Relaxed structures from a DFT study of an ordered monolayer of the sulfonic acid C10H5F17O3S (R-SO3H → RSO3* + H*, R = 1H,1H,2H,2H-perfluorodecyl, H* on a surface anion) on bare rutile TiO2(110)

They can include metastable forms, forms that only their symmetry keeps from distorting, and reference structures, such as a clean host or a free molecule. Many lattices were held, and may come from another functional. Learned potentials proposed many of the starting structures, and made any amorphous part.

A slab (20 C, 34 F, 20 H, 71 O, 2 S and 30 Ti atoms), relaxed in rev-vdW-DF2 with the first 45 atoms held:
177
Lattice="-13.3526 -1.7434 0 1.4492 -6.9734 0 0 0 42" pbc="T T F"
H -11.21 -8.213 1
H -8.829 -6.47 1
H -6.449 -4.726 1
H -4.068 -2.983 1
H -1.687 -1.239 1
H -5.703 -7.205 1.433
O -9.419 -7.135 1.391
H -3.322 -5.462 1.433
O -7.039 -5.392 1.391
H -11.913 -3.719 1.433
H -0.941 -3.719 1.433
O -4.658 -3.648 1.391
H -9.533 -1.975 1.433
O -13.249 -1.905 1.391
O -2.277 -1.905 1.391
O -2.846 -6.102 2.001
O -11.438 -4.358 2.001
O -0.466 -4.358 2.001
O -9.057 -2.615 2.001
O -6.676 -0.872 2.001
O -7.583 -7.125 3.27
Ti -9.523 -6.973 3.27
Ti -4.037 -6.973 3.27
O -11.463 -6.822 3.27
O -0.491 -6.821 3.27
O -5.202 -5.382 3.27
Ti -7.142 -5.23 3.27
Ti -1.656 -5.23 3.27
O -9.082 -5.078 3.27
O -2.821 -3.639 3.27
Ti -10.247 -3.487 3.27
Ti -4.761 -3.487 3.27
Ti 0.725 -3.487 3.27
O -6.701 -3.335 3.27
O -11.413 -1.895 3.27
O -0.441 -1.895 3.27
Ti -7.867 -1.743 3.27
Ti -2.381 -1.743 3.27
O -4.321 -1.591 3.27
Ti 0 0 3.27
O -2.846 -6.102 4.538
O -11.438 -4.358 4.538
O -0.466 -4.358 4.538
O -9.057 -2.615 4.538
O -6.676 -0.872 4.538
O -9.488 -6.986 5.332
O -7.14 -5.258 5.319
O -4.741 -3.499 5.301
O -13.332 -1.761 5.325
O -2.338 -1.745 5.308
Ti -10.667 -7.845 6.523
O -11.871 -6.274 6.543
O -0.89 -6.271 6.548
Ti -5.971 -4.396 6.478
O -2.399 -4.212 6.545
O -7.091 -2.779 6.542
Ti -3.519 -2.611 6.47
O -4.709 -1.033 6.526
O -7.148 -7.698 6.598
Ti -8.319 -6.127 6.633
Ti -2.841 -6.118 6.585
O -4.769 -5.952 6.556
O -9.48 -4.532 6.559
Ti -0.44 -4.356 6.581
O -10.986 -2.477 6.58
O -0.019 -2.472 6.577
Ti -6.656 -0.893 6.648
Ti -1.151 -0.851 6.576
Ti -11.411 -4.372 6.655
Ti -9.038 -2.634 6.666
O -4.745 -3.482 7.837
O -9.529 -6.982 7.894
O -7.101 -5.218 7.885
O -2.394 -1.757 7.879
O -13.337 -1.748 7.893
O -2.839 -6.116 8.541
O -0.462 -4.379 8.532
O -9.024 -2.661 8.548
O -6.595 -0.898 8.548
O -11.413 -4.403 8.556
Ti -4.738 -3.506 9.624
Ti -1.65 -5.235 9.697
O -7.552 -7.149 9.773
Ti -7.093 -5.275 9.841
O -0.436 -1.93 9.825
Ti -13.321 -1.761 9.792
Ti -2.349 -1.767 9.779
Ti -9.483 -7.007 9.856
O -11.439 -6.865 9.945
O -0.481 -6.843 9.859
O -5.153 -5.369 9.949
O -9.036 -5.101 9.878
O -2.822 -3.655 9.911
O -11.406 -1.904 9.922
Ti -4.084 -7.067 9.993
Ti -12.523 -5.189 9.956
Ti -10.188 -3.506 10.022
O -6.634 -3.372 9.959
Ti -7.854 -1.801 9.961
O -4.297 -1.653 9.998
O -2.799 -6.099 11.139
O -11.435 -4.371 11.117
O -0.475 -4.388 11.124
O -9.03 -2.602 11.107
O -6.678 -0.886 11.108
O -9.25 -6.907 11.894
O -7.23 -5.492 11.9
H -0.316 -4.956 11.916
O -0.144 -0.22 11.942
H -2.338 -6.381 11.965
O -2.156 -1.667 11.951
S -8.451 -5.897 12.69
S -1.393 -0.603 12.662
O -0.774 -6.407 12.988
H -8.523 -1.558 12.978
O -9.223 -4.791 13.176
H -5.855 -7.289 13.364
H -12.56 -4.174 13.456
C -6.741 -7.815 13.745
F -6.51 -3.214 13.723
H -0.645 -3.414 13.88
C -7.843 -6.819 14.09
C -0.042 -2.538 14.169
C -0.901 -1.273 14.232
H -8.741 -7.308 14.493
F -11.25 -6.022 14.625
F -5.487 -1.45 14.61
H -0.364 -0.44 14.713
H -7.507 -6.051 14.803
C -6.457 -2.4 14.823
H -1.846 -1.435 14.773
C -7.816 -1.64 14.974
F -4.947 -5.213 15.139
F -3.768 -3.34 15.2
F -8.811 -2.541 15.283
C 0.533 -2.752 15.559
C -11.979 -5.798 15.758
F 0.517 -5.116 15.915
C -4.693 -4.088 15.873
F -11.999 -3.429 15.877
C -6.034 -3.277 16.047
F -6.228 -7.785 16.078
F -2.256 -5.509 16.089
F -10.062 -7.804 16.294
F -7.024 -4.188 16.295
F -0.482 -2.769 16.497
F -9.958 -4.923 16.658
C -11.003 -5.733 16.989
F -3.718 -6.845 17.087
F -5.897 -2.468 17.138
C -3.041 -5.668 17.196
C -4.078 -4.499 17.261
C -10.429 -7.127 17.427
F -2.369 -0.611 17.508
F -8.145 -6.505 17.641
F -3.446 -3.405 17.779
F -10.013 -2.323 17.964
F -11.41 -7.833 18.057
F -11.671 -5.195 18.052
F -5.088 -4.878 18.097
C -9.173 -7.026 18.368
F -1.137 -4.804 18.361
C -2.119 -5.739 18.466
C -1.443 -7.133 18.676
F -6.373 -7.794 19.02
C -10.159 -1.423 18.979
F -3.788 -1.054 19.137
F -7.93 -3.53 19.225
F -9.469 -6.173 19.393
F -0.446 -7.015 19.578
F -2.863 -5.477 19.583
F -11.13 -1.869 19.83
C -8.813 -1.363 19.783
C -8.284 -2.755 20.273
F -7.554 -7.552 20.885
F -9.213 -3.405 21.007
F -7.192 -2.545 21.042

A slab (20 C, 34 F, 20 H, 71 O, 2 S and 30 Ti atoms), relaxed in rev-vdW-DF2 with the first 45 atoms held:
177
Lattice="3.3121 10.4601 0 -8.5913 1.7433 0 0 0 42" pbc="T T F"
H -7.898 2.247 1
H -5.517 3.991 1
H -3.136 5.734 1
H -0.756 7.477 1
H 1.625 9.221 1
H -4.771 1.511 1.433
O -6.107 3.325 1.391
H -2.391 3.255 1.433
H -0.01 4.998 1.433
O -3.727 5.068 1.391
O -1.346 6.812 1.391
H -6.221 8.485 1.433
O 1.035 8.555 1.391
H -3.84 10.228 1.433
O -5.176 12.042 1.391
O -4.296 0.872 2.001
O -1.915 2.615 2.001
O 0.466 4.358 2.001
O -5.745 7.845 2.001
O -3.364 9.588 2.001
Ti 0 0 3.27
O -6.651 1.591 3.27
Ti -3.105 1.743 3.27
O 0.441 1.895 3.27
O -4.271 3.335 3.27
Ti -6.211 3.487 3.27
Ti -0.725 3.487 3.27
O -1.89 5.078 3.27
Ti -3.83 5.23 3.27
Ti 1.656 5.23 3.27
O -5.77 5.382 3.27
O 0.491 6.821 3.27
Ti -1.449 6.973 3.27
O -3.389 7.125 3.27
Ti -4.555 8.717 3.27
Ti 0.931 8.717 3.27
O -1.008 8.869 3.27
O -5.72 10.308 3.27
Ti -2.174 10.46 3.27
O 1.372 10.612 3.27
O -4.296 0.872 4.538
O -1.915 2.615 4.538
O 0.466 4.358 4.538
O -5.745 7.845 4.538
O -3.364 9.588 4.538
O -8.546 1.748 5.316
O -6.199 3.47 5.33
O -3.803 5.225 5.328
O -1.453 6.946 5.309
O 0.959 8.709 5.3
O -2.326 0.707 6.539
Ti -5.002 4.352 6.525
O -6.161 5.941 6.549
Ti -0.266 7.815 6.458
O -1.407 9.418 6.539
Ti 2.177 9.609 6.48
O -5.291 9.735 6.548
O 0.034 2.441 6.572
Ti -7.356 2.616 6.6
Ti -1.909 2.608 6.564
O -3.844 2.758 6.557
O -1.463 4.504 6.58
Ti -2.641 6.078 6.595
O 0.913 6.251 6.55
O -3.79 7.675 6.573
Ti -5.738 7.843 6.635
Ti -3.347 9.577 6.593
O -2.908 11.481 6.587
Ti 0.489 4.342 6.669
Ti -0.96 11.317 6.702
O 0.948 8.715 7.832
O -6.187 3.502 7.894
O -3.814 5.195 7.898
O -1.412 6.99 7.864
O -5.275 12.165 7.888
O -1.948 2.587 8.543
O 0.513 4.345 8.55
O -3.355 9.584 8.529
O -5.775 7.846 8.551
O -0.923 11.304 8.565
Ti 0.942 8.728 9.619
O -6.613 1.598 9.846
O 0.433 1.864 9.801
Ti -0.749 3.417 9.817
Ti -6.205 3.52 9.817
O -1.838 5.096 9.818
Ti -3.79 5.211 9.822
Ti -1.437 6.986 9.77
O -3.387 7.099 9.806
Ti -5.237 12.16 9.812
O -0.955 8.873 9.907
O -5.744 10.298 9.936
Ti -2.233 10.385 9.878
Ti -3.049 1.758 9.993
O -4.282 3.328 9.962
O -5.727 5.373 9.955
O 0.506 6.858 9.97
Ti -6.873 7.031 9.962
Ti -4.543 8.699 9.979
O 1.394 10.569 9.995
O -1.875 2.631 11.067
O 0.455 4.33 11.145
O -5.722 7.824 11.109
O -3.338 9.57 11.072
O -0.997 11.314 11.189
O -1.661 7.013 11.849
O -8.314 1.785 11.92
O -6.51 3.469 11.914
O -3.483 5.341 11.942
H -4.793 1.139 12.011
H -0.009 4.645 11.968
S -7.152 2.351 12.68
S -2.305 5.928 12.656
O -6.173 1.367 13.116
O -1.324 4.955 13.112
H -3.995 8.374 13.072
H -0.982 2.354 13.238
H -4.995 6.924 13.337
C -4.215 7.561 13.781
F 2.258 7.738 13.839
H -1.346 0.727 13.867
C -0.765 1.645 14.051
C -2.97 6.734 14.095
C -7.864 3.066 14.163
F -3.198 3.145 14.345
H -7.257 3.96 14.372
H -2.14 7.34 14.489
H -3.183 5.919 14.799
F 1.566 5.861 14.786
H -7.672 2.315 14.944
C -6.212 8.693 14.953
C -4.744 8.18 15.057
C -1.213 2.26 15.364
F -0.153 8.582 15.363
F -3.951 9.244 15.446
F -3.358 1.276 15.521
C -2.756 2.504 15.472
F -0.547 3.448 15.575
F -5.11 4.407 15.805
F 2.434 9.062 16.021
F -4.714 7.257 16.089
C 1.929 7.803 16.201
F -0.881 1.428 16.421
C 0.386 7.923 16.438
F -0.169 6.679 16.507
F -2.592 4.576 16.634
C -3.194 3.348 16.722
F -5.426 2.442 16.778
C -4.736 3.615 16.859
F -1.72 10.033 16.914
F -6.868 5.632 17.231
F -6.123 9.015 17.336
F -2.265 8.009 17.667
F -2.758 2.719 17.85
C 0.022 8.668 17.785
C -1.479 9.108 17.885
F 0.8 9.779 17.924
C -5.126 4.311 18.222
F -7.429 3.742 18.256
C -6.604 4.83 18.301
F -4.292 5.369 18.448
F -3.82 10.899 18.376
F -0.451 4.678 18.746
F 0.294 7.807 18.809
F -4.95 3.388 19.212
C -1.884 9.752 19.255
F -4.153 8.984 19.412
C -3.403 10.106 19.389
F -1.176 10.908 19.415
F -6.335 6.886 19.478
C -6.924 5.662 19.593
C 0.14 4.153 19.843
F -0.482 3.001 20.171
F -1.586 8.903 20.28
F -3.581 10.77 20.554
F -6.425 5.032 20.695
F 0.003 5.024 20.868

A slab (20 C, 34 F, 20 H, 71 O, 2 S and 30 Ti atoms), relaxed in rev-vdW-DF2 with the first 45 atoms held:
177
Lattice="3.3121 10.4601 0 -8.5913 1.7433 0 0 0 42" pbc="T T F"
H -7.898 2.247 1
H -5.517 3.991 1
H -3.136 5.734 1
H -0.756 7.477 1
H 1.625 9.221 1
H -4.771 1.511 1.433
O -6.107 3.325 1.391
H -2.391 3.255 1.433
H -0.01 4.998 1.433
O -3.727 5.068 1.391
O -1.346 6.812 1.391
H -6.221 8.485 1.433
O 1.035 8.555 1.391
H -3.84 10.228 1.433
O -5.176 12.042 1.391
O -4.296 0.872 2.001
O -1.915 2.615 2.001
O 0.466 4.358 2.001
O -5.745 7.845 2.001
O -3.364 9.588 2.001
Ti 0 0 3.27
O -6.651 1.591 3.27
Ti -3.105 1.743 3.27
O 0.441 1.895 3.27
O -4.271 3.335 3.27
Ti -6.211 3.487 3.27
Ti -0.725 3.487 3.27
O -1.89 5.078 3.27
Ti -3.83 5.23 3.27
Ti 1.656 5.23 3.27
O -5.77 5.382 3.27
O 0.491 6.821 3.27
Ti -1.449 6.973 3.27
O -3.389 7.125 3.27
Ti -4.555 8.717 3.27
Ti 0.931 8.717 3.27
O -1.008 8.869 3.27
O -5.72 10.308 3.27
Ti -2.174 10.46 3.27
O 1.372 10.612 3.27
O -4.296 0.872 4.538
O -1.915 2.615 4.538
O 0.466 4.358 4.538
O -5.745 7.845 4.538
O -3.364 9.588 4.538
O -6.206 3.458 5.307
O -3.809 5.22 5.298
O -1.409 6.979 5.313
O 0.939 8.698 5.326
O -5.25 12.189 5.32
O -2.33 0.712 6.543
O -3.838 2.769 6.544
Ti -5.027 4.331 6.464
O -1.463 4.505 6.541
O -6.172 5.931 6.533
Ti -2.583 6.122 6.479
O -3.79 7.673 6.54
Ti 2.131 9.565 6.516
O 0.045 2.447 6.553
Ti -7.41 2.595 6.577
Ti -1.912 2.599 6.582
Ti 0.482 4.36 6.581
O 0.918 6.246 6.578
Ti -5.718 7.829 6.649
Ti -0.229 7.85 6.615
O -1.404 9.424 6.575
O -5.297 9.727 6.57
Ti -0.973 11.317 6.648
O -2.909 11.479 6.588
Ti -3.354 9.579 6.672
O -3.82 5.224 7.834
O -6.172 3.503 7.866
O -1.461 6.949 7.877
O 0.959 8.715 7.887
O -5.274 12.192 7.877
O -4.236 0.885 8.544
O -1.912 2.62 8.538
O 0.478 4.344 8.534
O -5.707 7.795 8.56
O -3.37 9.539 8.556
Ti -3.807 5.21 9.623
Ti -0.713 3.477 9.697
O -6.618 1.587 9.783
O 0.467 1.888 9.832
Ti -6.192 3.476 9.768
O 0.495 6.789 9.83
Ti -1.424 6.952 9.826
Ti 0.942 8.72 9.832
O -0.999 8.845 9.795
Ti -5.244 12.16 9.786
O -1.892 5.061 9.91
Ti -6.827 7.021 9.948
O -5.718 10.304 9.924
O 1.411 10.59 9.927
Ti -3.171 1.674 9.98
O -4.238 3.354 9.96
O -5.716 5.36 9.951
O -3.379 7.06 9.986
Ti -4.497 8.701 10.039
Ti -2.183 10.421 9.966
O -1.855 2.611 11.131
O 0.467 4.319 11.133
O -5.762 7.853 11.132
O -3.336 9.599 11.124
O -0.973 11.3 11.103
O -8.318 1.809 11.883
O -6.335 3.301 11.886
H 0.638 3.745 11.917
O -1.276 7.119 11.893
O 0.731 8.567 11.868
H -1.433 2.317 11.972
S -7.539 2.841 12.64
S -0.312 7.904 12.734
H 0.816 5.859 12.942
H -5.059 1.629 13.033
O 0.209 2.221 13.052
H -6.056 9.317 13.387
C 0.596 6.668 13.651
O -0.938 8.816 13.65
F -2.662 1.602 13.94
C -5.516 1.449 14.017
C -6.946 2.005 14.111
C 1.87 7.286 14.216
H -2.183 10.823 14.182
H -4.38 11.683 14.305
H -0.097 6.308 14.429
F -3.907 8.938 14.409
F -5.775 6.842 14.476
H 1.642 8.182 14.818
H -7.039 2.768 14.894
F -4.657 3.501 14.856
C -4.685 2.13 15.078
C -5.988 8.051 15.11
C -3.213 1.655 15.193
F -1.756 3.554 15.316
F -3.119 6.759 15.534
C -4.601 8.61 15.544
F 0.096 10.849 15.706
F -0.618 0.9 15.93
C -2.306 2.578 16.099
F 1.859 6.044 16.243
F -4.829 9.773 16.243
F -5.263 1.927 16.32
F 0.761 3.092 16.309
C -3.695 7.647 16.394
F -1.994 9.316 16.378
C -1.162 1.789 16.82
F -0.955 6.675 16.938
F -3.06 3.175 17.066
C -2.597 8.416 17.209
F -4.457 6.953 17.288
C -0.011 2.704 17.368
F 0.57 8.669 17.403
F -5.577 4.374 17.553
F -1.705 1.093 17.859
F -0.558 3.812 17.942
C -1.478 7.533 17.86
F -7.461 2.448 18.008
F -3.227 9.085 18.219
C -7.699 3.726 18.434
C -0.283 8.394 18.435
C -6.328 4.435 18.685
F -2.047 6.799 18.861
F -0.75 9.573 18.936
F -5.829 9.983 18.908
F -6.57 5.745 18.993
F 0.772 6.387 19.173
F 0.211 1.931 19.615
F -5.241 2.514 19.635
C 0.517 7.669 19.564
C -5.464 3.831 19.84
F -4.274 4.475 19.861
C 1.885 8.333 19.928
F 1.713 9.638 20.241
F -0.24 7.651 20.699
F -6.064 3.995 21.038
F 2.404 7.692 21
